First-principles data

[GGA-PBEsol] L10 NiFe (P4/mmm, tetragonal), (110) face, 7.0 Å film: D(E) averaged from about 0.2 eV below to about 0.2 eV above E_F = 1.056 states/eV per atom, spin polarization near the Fermi level = -64.73 %, maximum spin magnetic moment on a single atom = 2.884 μ_B